Relaxed structures from a DFT study of GaMe3 adsorbed on α-cristobalite SiO2(101) with 4.9 NH2 per nm²

They can include metastable forms and reference structures, such as a clean host or a free molecule. Learned potentials proposed many of the starting structures, and made any amorphous part.

A slab (C3GaH33N8O56Si32), relaxed in r2SCAN+rVV10 with the first 40 atoms held:
133
Lattice="12.8567 0 0 -2.0524 12.6918 0 0 0 30" pbc="T T F"
H 7.08 2.814 5
H 3.353 5.987 5
H -0.375 9.16 5
H 8.755 12.333 5
H 1.73 0.184 5.474
H 10.859 3.357 5.474
H 7.132 6.53 5.474
H 3.405 9.703 5.474
O 5.86 1.102 6.332
O 2.133 4.275 6.332
O 11.262 7.448 6.332
O 7.535 10.621 6.332
Si 6.589 2.542 6.355
Si 2.862 5.715 6.355
Si -0.866 8.888 6.355
Si 8.264 12.061 6.355
Si 2.254 0.294 6.843
O 9.267 0.518 6.773
Si 11.383 3.467 6.843
O 5.539 3.691 6.773
Si 7.656 6.64 6.843
O 1.812 6.864 6.773
Si 3.929 9.813 6.843
O 10.941 10.037 6.773
O 0 2.816 6.898
O 9.129 5.989 6.898
O 5.402 9.162 6.898
O 1.675 12.335 6.898
Si 5.232 0.017 7.345
O 2.383 1.84 7.29
Si 1.505 3.19 7.345
O 11.512 5.013 7.29
Si 10.634 6.363 7.345
O 7.785 8.186 7.29
Si 6.907 9.536 7.345
O 4.058 11.358 7.29
O 7.806 2.577 7.414
O 4.078 5.75 7.414
O 0.351 8.923 7.414
O 9.48 12.096 7.414
Si 9.104 1.72 7.848
Si 5.374 4.89 7.848
Si 10.779 11.241 7.846
O 10.408 2.674 7.866
O 6.681 5.842 7.865
Si 1.651 8.065 7.855
O 2.954 9.021 7.865
O -0.773 12.193 7.864
O 5.26 0.658 8.821
O 1.544 3.82 8.827
O 10.636 6.979 8.841
O 6.961 10.166 8.829
O 8.899 1.144 9.342
O 5.142 4.306 9.335
O 10.581 10.668 9.34
O 1.476 7.503 9.362
Si 4.648 0.431 10.29
O 0.146 2.19 10.336
Si 0.941 3.597 10.303
Si 10.063 6.724 10.327
O 5.638 8.436 10.28
Si 6.345 9.888 10.289
O 1.825 11.702 10.325
O 9.299 5.3 10.366
O 3.631 1.627 10.644
O -0.067 4.811 10.639
O 5.272 11.051 10.624
O 9.038 7.908 10.734
Si 9.47 1.278 10.85
Si 5.739 4.462 10.829
Si -1.718 10.857 10.846
O 7.206 3.797 10.897
Si 2.016 7.685 10.879
O 10.949 0.65 10.956
O -0.25 10.203 10.988
O 3.494 7.057 11.052
O 5.879 6.017 11.249
O 9.561 2.82 11.332
O 2.114 9.239 11.312
O -1.584 12.41 11.276
O 5.87 0.458 11.355
Si 12.458 1.083 11.385
O 2.133 3.615 11.395
Si 8.702 4.191 11.39
O 11.265 6.77 11.404
Si 5.039 7.4 11.377
O 7.514 9.953 11.409
Si 1.267 10.617 11.392
Si 5.091 12.228 11.722
O 8.48 0.43 11.814
Si 3.44 2.749 11.809
Si -0.274 5.917 11.81
Si 8.835 9.1 11.814
O 10.117 10.09 11.834
O 4.755 3.696 11.861
O 1.021 6.891 11.88
N 5.2 8.121 12.923
N 1.498 11.292 12.944
N -0.213 1.724 12.953
N 8.814 4.815 12.978
H -0.412 2.711 13.086
H 8.329 5.692 13.133
H 1.266 12.274 13.075
N 3.202 2.011 13.322
N -0.526 5.176 13.32
H 6.155 8.135 13.277
H 5.044 10.538 13.308
N 4.726 11.51 13.267
N 8.534 8.415 13.355
H 3.704 11.462 13.362
H 2.24 1.923 13.627
H 11.37 5.088 13.627
H 4.586 7.771 13.646
H 12.286 1.191 13.732
H 8.551 4.163 13.71
H 9.266 7.803 13.696
H 1.203 10.762 13.752
H 6.959 1.999 13.854
H 3.825 2.217 14.086
H 0.1 5.356 14.087
H 8.33 9.096 14.081
H 7.725 11.468 14.127
H 8.696 1.908 14.171
C 7.71 1.686 14.588
Ga 5.514 12.44 15.035
C 7.211 11.397 15.092
H 6.996 10.343 15.302
H 7.567 2.292 15.488
H 7.9 11.748 15.864
H 3.113 12.374 15.996
H 3.932 10.844 16.333
C 4.068 11.929 16.292
H 4.279 12.267 17.31

A slab (C3GaH33N8O56Si32), relaxed in r2SCAN+rVV10 with the first 40 atoms held:
133
Lattice="12.8567 0 0 -2.0524 12.6918 0 0 0 30" pbc="T T F"
H 7.08 2.814 5
H 3.353 5.987 5
H -0.375 9.16 5
H 8.755 12.333 5
H 1.73 0.184 5.474
H 10.859 3.357 5.474
H 7.132 6.53 5.474
H 3.405 9.703 5.474
O 5.86 1.102 6.332
O 2.133 4.275 6.332
O 11.262 7.448 6.332
O 7.535 10.621 6.332
Si 6.589 2.542 6.355
Si 2.862 5.715 6.355
Si -0.866 8.888 6.355
Si 8.264 12.061 6.355
Si 2.254 0.294 6.843
O 9.267 0.518 6.773
Si 11.383 3.467 6.843
O 5.539 3.691 6.773
Si 7.656 6.64 6.843
O 1.812 6.864 6.773
Si 3.929 9.813 6.843
O 10.941 10.037 6.773
O 0 2.816 6.898
O 9.129 5.989 6.898
O 5.402 9.162 6.898
O 1.675 12.335 6.898
Si 5.232 0.017 7.345
O 2.383 1.84 7.29
Si 1.505 3.19 7.345
O 11.512 5.013 7.29
Si 10.634 6.363 7.345
O 7.785 8.186 7.29
Si 6.907 9.536 7.345
O 4.058 11.358 7.29
O 7.806 2.577 7.414
O 4.078 5.75 7.414
O 0.351 8.923 7.414
O 9.48 12.096 7.414
Si 9.101 1.717 7.848
Si 1.65 8.068 7.846
Si 10.778 11.239 7.848
O 10.408 2.669 7.866
Si 5.378 4.892 7.855
O 6.681 5.848 7.865
O 2.954 9.02 7.864
O -0.774 12.193 7.865
O 5.272 0.648 8.827
O 1.507 3.806 8.841
O 10.687 6.994 8.829
O 6.935 10.178 8.82
O 8.87 1.134 9.335
O 1.452 7.496 9.341
O 10.574 10.664 9.342
O 5.202 4.331 9.362
Si 4.668 0.427 10.303
Si 0.932 3.555 10.327
O 9.364 5.267 10.282
Si 10.071 6.719 10.289
O 5.551 8.532 10.325
Si 6.322 9.953 10.289
O 1.818 11.713 10.336
O 0.167 2.132 10.368
O 3.661 1.642 10.637
O 8.998 7.882 10.624
O 5.305 11.149 10.64
O -0.09 4.741 10.733
Si 9.466 1.291 10.829
Si 2.009 7.688 10.846
Si -1.712 10.799 10.849
O 10.932 0.626 10.9
Si 5.743 4.515 10.879
O 3.477 7.033 10.991
O -0.234 10.171 10.958
O 7.22 3.886 11.054
O 9.604 2.846 11.249
O 5.841 6.069 11.311
O 2.143 9.241 11.274
O -1.62 12.342 11.329
O 5.859 0.444 11.395
Si 12.429 1.021 11.391
O 2.135 3.6 11.404
Si 8.766 4.23 11.378
O 11.241 6.784 11.408
Si 4.994 7.447 11.393
O 7.544 9.98 11.354
Si 1.275 10.605 11.385
Si 8.817 9.059 11.721
Si 3.453 2.747 11.809
Si -0.295 5.931 11.813
O 0.987 6.922 11.835
O 10.154 9.953 11.813
Si 5.114 12.269 11.807
O 8.48 0.526 11.861
O 4.748 3.721 11.88
N 8.925 4.948 12.926
N 5.228 8.123 12.945
N 12.544 1.641 12.981
N 1.463 11.246 12.953
H 12.057 2.517 13.139
H 4.998 9.105 13.075
H 1.267 12.234 13.086
N 3.201 2.002 13.318
H 9.879 4.96 13.281
H 8.769 7.372 13.311
N 8.452 8.343 13.268
N 4.879 11.526 13.318
N -0.597 5.246 13.354
H 7.429 8.296 13.361
H 2.24 1.911 13.622
H 8.31 4.597 13.647
H 3.917 11.437 13.625
H 12.284 0.986 13.711
H 0.132 4.63 13.695
H 1.103 10.714 13.733
H 4.932 7.594 13.753
H 8.638 11.527 13.851
H 3.824 2.186 14.087
H -0.801 5.925 14.08
H 11.454 8.3 14.128
H 5.502 11.732 14.082
H 10.375 11.433 14.166
C 9.389 11.213 14.584
Ga 9.242 9.276 15.033
C 10.936 8.229 15.091
H 10.72 7.176 15.299
H 9.248 11.818 15.484
H -1.233 8.579 15.865
H 6.842 9.227 15.998
H 7.647 7.689 16.328
C 7.793 8.772 16.291
H 8.01 9.105 17.309

A slab (C3GaH33N8O56Si32), relaxed in r2SCAN+rVV10 with the first 40 atoms held:
133
Lattice="12.8567 0 0 -2.0524 12.6918 0 0 0 30" pbc="T T F"
H 7.08 2.814 5
H 3.353 5.987 5
H -0.375 9.16 5
H 8.755 12.333 5
H 1.73 0.184 5.474
H 10.859 3.357 5.474
H 7.132 6.53 5.474
H 3.405 9.703 5.474
O 5.86 1.102 6.332
O 2.133 4.275 6.332
O 11.262 7.448 6.332
O 7.535 10.621 6.332
Si 6.589 2.542 6.355
Si 2.862 5.715 6.355
Si -0.866 8.888 6.355
Si 8.264 12.061 6.355
Si 2.254 0.294 6.843
O 9.267 0.518 6.773
Si 11.383 3.467 6.843
O 5.539 3.691 6.773
Si 7.656 6.64 6.843
O 1.812 6.864 6.773
Si 3.929 9.813 6.843
O 10.941 10.037 6.773
O 0 2.816 6.898
O 9.129 5.989 6.898
O 5.402 9.162 6.898
O 1.675 12.335 6.898
Si 5.232 0.017 7.345
O 2.383 1.84 7.29
Si 1.505 3.19 7.345
O 11.512 5.013 7.29
Si 10.634 6.363 7.345
O 7.785 8.186 7.29
Si 6.907 9.536 7.345
O 4.058 11.358 7.29
O 7.806 2.577 7.414
O 4.078 5.75 7.414
O 0.351 8.923 7.414
O 9.48 12.096 7.414
Si 9.104 1.72 7.848
Si 5.374 4.891 7.847
Si 10.779 11.24 7.847
O 10.408 2.675 7.865
O 6.681 5.842 7.865
Si 1.651 8.065 7.854
O 2.954 9.02 7.865
O -0.773 12.193 7.864
O 5.263 0.652 8.825
O 1.54 3.817 8.829
O 10.636 6.98 8.841
O 6.963 10.166 8.829
O 8.902 1.149 9.344
O 5.141 4.308 9.333
O 10.578 10.665 9.339
O 1.474 7.503 9.361
Si 4.639 0.427 10.29
O 0.13 2.192 10.338
Si 0.933 3.595 10.303
Si 10.059 6.727 10.325
O 5.629 8.443 10.278
Si 6.342 9.893 10.286
O 1.806 11.703 10.319
O 9.287 5.307 10.362
O 3.63 1.632 10.635
O -0.07 4.815 10.636
O 5.278 11.064 10.616
O 9.035 7.912 10.733
Si 5.732 4.465 10.829
Si -1.723 10.859 10.846
Si 9.463 1.288 10.854
O 7.198 3.799 10.902
Si 2.011 7.689 10.878
O 10.937 0.652 10.973
O -0.259 10.199 10.994
O 3.489 7.061 11.055
O 5.875 6.022 11.246
O 9.561 2.832 11.332
O 2.109 9.244 11.309
O -1.592 12.412 11.269
O 5.846 0.436 11.373
Si 12.449 1.083 11.392
O 2.123 3.61 11.397
Si 8.696 4.199 11.387
O 11.258 6.768 11.408
Si 5.034 7.405 11.375
O 7.508 9.953 11.409
Si 1.258 10.619 11.393
Si 5.085 12.229 11.725
O 8.449 0.468 11.814
Si 3.434 2.748 11.806
Si -0.277 5.919 11.809
Si 8.831 9.103 11.811
O 10.111 10.092 11.835
O 4.743 3.704 11.858
O 1.015 6.896 11.878
N 5.198 8.124 12.923
N 1.489 11.296 12.944
N -0.205 1.719 12.959
N 8.806 4.824 12.977
H -0.401 2.707 13.095
H 8.302 5.69 13.134
H 1.27 12.283 13.068
N 3.202 2.003 13.315
N -0.523 5.178 13.32
H 6.15 8.12 13.281
H 5.058 10.498 13.273
N 4.774 11.482 13.271
N 8.527 8.414 13.353
H 3.76 11.465 13.421
H 2.243 1.921 13.63
H 11.376 5.09 13.634
H 4.573 7.785 13.642
H 12.284 1.183 13.732
H 8.561 4.173 13.713
H 9.253 7.792 13.687
H 1.169 10.773 13.747
H 7.791 11.588 13.689
H 7.13 1.957 13.774
H 3.839 2.199 14.071
H 0.111 5.349 14.083
H 8.337 9.09 14.085
H 10.17 0.426 14.481
C 7.626 12.15 14.613
C 7.035 1.578 14.796
Ga 5.683 12.414 14.979
H 5.981 1.639 15.082
H 8.129 11.625 15.431
H 7.583 2.258 15.457
H 5.178 10.23 16.286
H 3.779 11.308 16.355
C 4.872 11.276 16.387
H 5.175 11.603 17.386

A slab (C3GaH33N8O56Si32), relaxed in r2SCAN+rVV10 with the first 40 atoms held:
133
Lattice="12.8567 0 0 -2.0524 12.6918 0 0 0 30" pbc="T T F"
H 7.08 2.814 5
H 3.353 5.987 5
H -0.375 9.16 5
H 8.755 12.333 5
H 1.73 0.184 5.474
H 10.859 3.357 5.474
H 7.132 6.53 5.474
H 3.405 9.703 5.474
O 5.86 1.102 6.332
O 2.133 4.275 6.332
O 11.262 7.448 6.332
O 7.535 10.621 6.332
Si 6.589 2.542 6.355
Si 2.862 5.715 6.355
Si -0.866 8.888 6.355
Si 8.264 12.061 6.355
Si 2.254 0.294 6.843
O 9.267 0.518 6.773
Si 11.383 3.467 6.843
O 5.539 3.691 6.773
Si 7.656 6.64 6.843
O 1.812 6.864 6.773
Si 3.929 9.813 6.843
O 10.941 10.037 6.773
O 0 2.816 6.898
O 9.129 5.989 6.898
O 5.402 9.162 6.898
O 1.675 12.335 6.898
Si 5.232 0.017 7.345
O 2.383 1.84 7.29
Si 1.505 3.19 7.345
O 11.512 5.013 7.29
Si 10.634 6.363 7.345
O 7.785 8.186 7.29
Si 6.907 9.536 7.345
O 4.058 11.358 7.29
O 7.806 2.577 7.414
O 4.078 5.75 7.414
O 0.351 8.923 7.414
O 9.48 12.096 7.414
Si 9.101 1.718 7.847
Si 5.379 4.894 7.848
Si 1.65 8.067 7.847
O 10.408 2.671 7.867
O 6.682 5.848 7.864
O 2.954 9.02 7.864
Si 10.778 11.237 7.852
O -0.775 12.192 7.865
O 5.267 0.653 8.824
O 1.524 3.804 8.842
O 10.678 6.989 8.83
O 6.932 10.168 8.827
O 8.87 1.15 9.341
O 5.201 4.327 9.348
O 1.451 7.493 9.341
O 10.574 10.662 9.348
Si 4.663 0.418 10.297
O 0.135 2.127 10.316
Si 0.923 3.539 10.313
O 9.291 5.311 10.292
Si 10.049 6.746 10.29
O 5.532 8.527 10.328
Si 6.328 9.936 10.302
O 1.826 11.695 10.32
O 3.644 1.621 10.64
O 9.013 7.933 10.625
O -0.1 4.732 10.699
O 5.316 11.14 10.656
Si 9.458 1.295 10.838
Si 2.005 7.674 10.85
O 10.922 0.63 10.914
Si 5.723 4.514 10.867
Si -1.717 10.805 10.857
O 7.199 3.874 11.048
O 3.47 7.015 10.998
O -0.238 10.174 10.97
O 9.602 2.857 11.266
O 5.847 6.066 11.3
O 2.13 9.225 11.287
O -1.612 12.355 11.315
O 5.859 0.441 11.381
Si 12.431 1.028 11.368
O 2.092 3.552 11.426
Si 8.74 4.218 11.354
O 11.23 6.769 11.399
Si 4.989 7.439 11.398
O 7.533 9.94 11.379
Si 1.277 10.6 11.381
Si 3.437 2.729 11.812
O 4.701 3.739 11.839
Si -0.306 5.912 11.786
O 0.974 6.903 11.832
Si 8.828 9.057 11.79
Si 5.111 12.268 11.81
O 8.469 0.538 11.866
O 10.15 9.998 11.855
N 12.565 1.671 12.947
N 1.484 11.26 12.938
N 8.97 4.84 12.972
N 5.214 8.095 12.954
H 11.979 2.479 13.129
H 8.64 5.805 13.075
H 5.044 9.087 13.096
H 1.305 12.252 13.071
H 9.979 4.881 13.159
N 3.257 1.999 13.335
N -0.626 5.184 13.307
N 8.577 8.293 13.291
N 4.875 11.54 13.331
H 6.56 2.366 13.573
H 0.06 4.503 13.611
H 7.605 8.197 13.564
H 3.901 11.436 13.595
H 12.4 1.012 13.698
H 2.326 1.969 13.727
H 1.157 10.736 13.736
H 4.897 7.567 13.754
H 3.969 2.165 14.033
H -0.812 5.812 14.079
H 9.151 8.537 14.083
H 5.421 11.886 14.106
H 9.854 1.83 14.175
H 5.783 3.786 14.286
C 6.558 3.032 14.44
Ga 8.334 3.836 14.795
C 9.833 2.55 14.998
H 10.802 3.055 15.047
H 6.281 2.439 15.319
H 7.629 6.195 15.619
H 9.721 1.981 15.926
C 8.379 5.463 15.934
H 9.356 5.955 15.903
H 8.175 5.222 16.981

A slab (C3GaH33N8O56Si32), relaxed in r2SCAN+rVV10 with the first 40 atoms held:
133
Lattice="12.8567 0 0 -2.0524 12.6918 0 0 0 30" pbc="T T F"
H 7.08 2.814 5
H 3.353 5.987 5
H -0.375 9.16 5
H 8.755 12.333 5
H 1.73 0.184 5.474
H 10.859 3.357 5.474
H 7.132 6.53 5.474
H 3.405 9.703 5.474
O 5.86 1.102 6.332
O 2.133 4.275 6.332
O 11.262 7.448 6.332
O 7.535 10.621 6.332
Si 6.589 2.542 6.355
Si 2.862 5.715 6.355
Si -0.866 8.888 6.355
Si 8.264 12.061 6.355
Si 2.254 0.294 6.843
O 9.267 0.518 6.773
Si 11.383 3.467 6.843
O 5.539 3.691 6.773
Si 7.656 6.64 6.843
O 1.812 6.864 6.773
Si 3.929 9.813 6.843
O 10.941 10.037 6.773
O 0 2.816 6.898
O 9.129 5.989 6.898
O 5.402 9.162 6.898
O 1.675 12.335 6.898
Si 5.232 0.017 7.345
O 2.383 1.84 7.29
Si 1.505 3.19 7.345
O 11.512 5.013 7.29
Si 10.634 6.363 7.345
O 7.785 8.186 7.29
Si 6.907 9.536 7.345
O 4.058 11.358 7.29
O 7.806 2.577 7.414
O 4.078 5.75 7.414
O 0.351 8.923 7.414
O 9.48 12.096 7.414
Si 5.376 4.895 7.849
Si 9.103 1.719 7.852
O 10.408 2.672 7.866
O 6.682 5.846 7.866
Si 1.649 8.065 7.851
O 2.954 9.018 7.866
Si 10.778 11.238 7.852
O -0.774 12.191 7.865
O 5.273 0.652 8.823
O 1.54 3.823 8.826
O 10.67 6.992 8.828
O 6.935 10.171 8.826
O 1.443 7.496 9.349
O 8.897 1.153 9.352
O 5.169 4.345 9.355
O 10.572 10.671 9.351
Si 4.663 0.411 10.291
O 0.154 2.168 10.324
Si 0.932 3.586 10.297
O 9.284 5.34 10.328
Si 10.065 6.758 10.3
O 5.584 8.491 10.324
Si 6.339 9.925 10.3
O 1.837 11.682 10.318
O 3.632 1.608 10.621
O -0.088 4.787 10.643
O 9.044 7.96 10.64
O 5.302 11.111 10.657
Si 9.458 1.318 10.861
Si 5.728 4.493 10.863
Si 2.007 7.664 10.856
Si -1.719 10.838 10.859
O 10.933 0.678 10.982
O 7.202 3.854 10.985
O 3.481 7.019 10.975
O -0.245 10.197 10.977
O 9.56 2.869 11.31
O 2.118 9.215 11.297
O -1.614 12.391 11.303
O 5.858 0.437 11.378
Si 12.453 1.081 11.387
O 2.128 3.601 11.386
Si 8.725 4.254 11.392
O 5.821 6.032 11.366
O 11.258 6.774 11.391
Si 4.994 7.433 11.399
O 7.537 9.954 11.383
Si 1.277 10.598 11.382
Si 3.429 2.722 11.786
Si -0.287 5.913 11.8
Si 8.843 9.086 11.796
Si 5.107 12.254 11.798
O 8.467 0.519 11.865
O 4.739 3.679 11.857
O 1.018 6.873 11.866
O 10.149 10.045 11.869
N -0.189 1.744 12.946
N 8.928 4.921 12.948
N 5.18 8.13 12.944
N 1.493 11.26 12.94
H 5.06 9.137 13.033
H -0.377 2.736 13.068
H 8.764 5.918 13.07
H 1.305 12.252 13.064
N 3.188 1.962 13.292
N -0.522 5.176 13.319
N 8.592 8.34 13.308
N 4.858 11.525 13.32
H 3.513 5.518 13.506
H 2.218 1.887 13.579
H 11.37 5.095 13.619
H 7.622 8.24 13.588
H 3.881 11.415 13.572
H 12.304 1.226 13.733
H 6.334 2.763 13.738
H 8.575 4.407 13.743
H 4.746 7.666 13.729
H 1.136 10.741 13.729
H 3.787 2.218 14.061
H 0.091 5.422 14.08
H 9.172 8.602 14.089
H 5.398 11.861 14.103
C 3.696 5.355 14.571
C 6.303 3.104 14.776
H 3.05 4.526 14.869
Ga 5.589 4.935 14.904
H 3.38 6.25 15.113
H 7.308 3.029 15.197
H 7.765 6.297 15.246
H 5.671 2.4 15.328
H 6.362 7.324 15.58
C 6.761 6.314 15.674
H 6.868 6.093 16.742
